Computed values

Task: estimate the r2SCAN result for WRh3 (No. 194).
Answer: net spin moment 0.00 μB/atom

Q: What does r2SCAN+rVV10 with independent particles and r2SCAN+rVV10's gap, at long wavelengths give for Ba2BiBr (No. 166) (gap: own, wavelength: 2000, thickness: 500)?
A: The static refractive index in the independent-particle approximation is 2.74 and the static birefringence Δn (IPA) is 0.031.

Q: What does r2SCAN with spin-orbit coupling give for Zn3BeTe4 (P-43m)?
A: The electronic band gap E_g at the r²SCAN+SOC level is 2.04 eV.

Task: estimate the r2SCAN result for Ca2BiH2 (No. 139).
Answer: crystallographic density D_x 4.93 g/cc, energy relative to competing phases -48 meV per atom, cohesive energy (E_coh) 3.05 eV per atom and DOS at E_F 0.12 per eV per atom

Task: estimate the HSE06 result for Cs2LiTlF6 (Fm-3m).
Answer: calculated E_g 5.45 eV

Q: What does r2SCAN give for lithium scandate (LiScO2) (No. 141)?
A: The pressure coefficient dν/dP of the highest optical mode at Γ is 2.71 cm⁻¹ per GPa, the mode Grüneisen parameter of the highest-frequency zone-center phonon is 0.59, the pressure slope dν/dP of the highest-wavenumber Raman band is 2.71 cm⁻¹ per GPa, the bulk modulus from hydrostatic compression is 114 GPa and the highest Γ-point phonon frequency without LO–TO splitting is 524 cm⁻¹.

Q: What does r2SCAN+rVV10 give for rubidium hexafluorohafnate (Rb2HfF6) (No. 164)?
A: The ε(0) is 6.9.

Q: What does r2SCAN give for lithium hexafluorostannate (Li2SnF6) (No. 162)?
A: The crystallographic density D_x is 4.28 g/cc, the energy relative to competing phases is -69 meV per atom and the cohesive energy (E_coh) is 4.29 eV per atom.

Q: What does r2SCAN+rVV10 give for Rb2AgTaS4 (No. 70)?
A: The enthalpy of formation is -1.21 eV per atom.

Q: What does r2SCAN give for SrPtIn3 (No. 107)?
A: The atomic volume is 25.7 Å³ per atom.

Task: estimate the r2SCAN+rVV10 result for rock-salt PaAs.
Answer: net spin moment 0.00 μB/atom

Q: What does r2SCAN give for NaLuO2 (R-3m)?
A: The net spin moment is 0.00 μB/atom.

Task: estimate the PBEsol, quasi-harmonic to first order result for B1 thorium monoarsenide.
Answer: DFT-PBEsol average linear TEC in the range 300–1000 K 7.1 ×10⁻⁶ K⁻¹, direction-averaged linear CTE at 300 K from PBEsol 6.8 ×10⁻⁶ K⁻¹, average Grüneisen parameter at 300 K (PBEsol) 1.42 and α_V B_T (300 K, PBEsol) 2.19 MPa/K

Q: What does HSE06 give for Na2Mg(CO3)2 (No. 166)?
A: The calculated E_g is 5.51 eV.

Q: What does phonons at Γ and the response to a field (r2SCAN) give for Mg2Zn3SeS4 (No. 119)?
A: The ε_s (AMSET input) is 7.8 and the polar phonon effective energy ħω_eff is 42 meV.

Q: What does r2SCAN give for Nb4FeSi (No. 124)?
A: The enthalpy of formation is -0.26 eV per atom.

Task: estimate the r2SCAN result for Pt2Si (I4/mmm).
Answer: transport spin polarisation P_t (negative for minority spin) 0.0 %, smallest principal plasma frequency 6.21 eV, intraband plasma frequency maximised over crystal directions 9.22 eV, resistivity–mean free path product 10.9 10⁻¹⁶ Ω m², product of bulk resistivity and mean free path along the most favourable axis 6.4 10⁻¹⁶ Ω m² and (ρλ)_max (worst axis) 16.9 10⁻¹⁶ Ω m²

Task: estimate the r2SCAN+rVV10 with independent particles and r2SCAN+rVV10's gap, where absorption reaches 1 per μm result for Ca2BiCl (No. 166) (gap: own, wavelength: 589, thickness: 500).
Answer: absorption onset (α = 1 μm⁻¹) 1.04 eV

Task: estimate the PBEsol with the coupling to phonons result for A15 Mo3Al (No. 223).
Answer: electronic heat capacity coefficient γ_el 4.82 mJ/(mol K²)

Task: estimate the r2SCAN result for Li2CdZnP2 (No. 160).
Answer: κ_L along the highest-κ direction at 300 K (r2SCAN, BTE) 4.21 W/m·K, r2SCAN BTE mean free path Λ_50 at 50% thermal conductivity accumulation at 300 K 72.4 nm and isotopically pure average lattice thermal conductivity at 300 K (r2SCAN, BTE) 4.29 W/m·K

Q: What does PBEsol give for Rb2SiF6 (P-3m1)?
A: The crystallographic density D_x is 3.82 g/cc.
In experiments on Rb2SiF6 (Fm-3m), the density is 3.332 g/cm³.

Q: What does r2SCAN+rVV10 give for KZnAs (No. 194)?
A: The enthalpy of formation is -0.59 eV per atom.

Q: What does DD-RSH-CAM with spin-orbit coupling give for potassium plumbate (K2PbO3) (No. 36)?
A: The calculated E_g is 4.33 eV.

Q: What does r2SCAN, of the electrons alone, at long wavelengths give for cesium hexafluorohafnate (Cs2HfF6) (No. 164)?
A: The birefringence Δn is 0.025 and the refractive index is 1.512.

Q: What does r2SCAN give for aluminum (Al)?
A: The enthalpy of formation is 0.00 eV per atom.

Q: What does HSE06 give for half-Heusler ZrRhSb?
A: The calculated E_g is 1.55 eV.

Task: estimate the r2SCAN+rVV10 result for zirconium monoarsenide (ZrAs) (No. 225).
Answer: net spin moment 0.00 μB/atom

Q: What does r2SCAN give for tetragonal calcium tungstate?
A: The average electron effective mass is 3.73 m0.

Q: What does r2SCAN give for Cs2AgAlF6 (No. 225)?
A: The calculated E_g is 4.18 eV.

Q: What does r2SCAN give for Ir2CdB2 (No. 139)?
A: The atomic volume is 12.4 Å³ per atom.

Task: estimate the r2SCAN result for Sc5Pt9Si7(20-21) surface (No. 174).
Answer: γ_surf 1.68 J/m2

Task: estimate the r2SCAN+rVV10 result for K2AgTaS4 (No. 70).
Answer: calculated smallest direct band-gap energy E_g,dir 2.73 eV